{"formula": "Al₂S₂Se", "sg": "C2/m", "xc": "r²SCAN", "remark": "doubtful: it includes the strain energy of another functional's geometry", "E_form [eV/atom]": -1.13}
{"formula": "In₂Ni₂Co", "sg": "P3m1", "xc": "r²SCAN", "remark": "doubtful", "E_form [eV/atom]": 0.07}
{"formula": "ReMoS₃Te", "sg": "P3m1", "xc": "r2SCAN+D3(BJ)-ATM", "E_form [eV/atom]": -0.57}
{"formula": "BiYK₂SeS₃", "sg": "Pm", "xc": "PET-OMat-S (machine-learned potential)", "E_form [eV/atom]": -1.33}